DFT results

Formula & Case & Method & Result \\
\hline
gaseous Y(MeCp)⁻ & doublet, anion of: (methylcyclopentadienyl)yttrium & ωB97X-D3(BJ) & shortest Y-C distance (center to ligand) 2.550 Å; longest Y-C distance (center to ligand) 2.677 Å \\
gaseous YCp2(NHtBu) & - & PBE0-D3(BJ) & shortest Y-C distance (centre to ligand) 2.636 Å; longest Y-C distance (centre to ligand) 2.649 Å; Y-N distance (centre to ligand) 2.156 Å; intrinsic atomic orbital charge on the central Y 1.24 e; Bader charge on the central Y 1.99 e \\
gaseous YCp2Me & - & PBE0-D3(BJ) & shortest Y-C distance (centre to ligand) 2.376 Å; longest Y-C distance (centre to ligand) 2.631 Å; intrinsic atomic orbital charge on the central Y 1.31 e; Bader charge on the central Y 1.97 e \\